Calculated properties

Calculations on an O atom (neighbours Ga at 1.81 Å (which has 2 O), Zn at 1.95 Å (4 O), Zn at 1.96 Å (4 O); 2.84 Å from the defect) at an O vacancy holding one H (charge -1; as H on metal; the missing O was bonded to 2 Ga and 1 Zn; nearest metals Ga at 1.7 Å, Ga at 1.8 Å, Zn at 3.1 Å, Zn at 3.3 Å and In at 3.4 Å) in amorphous InGaZnO4 of low density (5.24 g/cm³) with LAK on r²SCAN geometries (remark: such values missed their lab check; a learned potential made the glass; metals trap two of the electrons, and in HSE06 such forms are almost never as stable as charge +1) yield a nuclear quadrupole coupling constant C_Q of ¹⁷O of -3.87 MHz and an EFG tensor asymmetry of 0.61.
Calculations on interstitial F in amorphous In-Ga-Zn oxide (In:Ga:Zn = 10:1:1) (charge -1, as a fluoride ion, with F bonded to In at 2.03 Å, In at 2.08 Å) with r2SCAN (remark: a learned potential made the glass) yield a highest local vibrational mode frequency of the defect (harmonic, frozen host) of 550 cm^-1 and a Bader charge on that F atom of -0.78 e.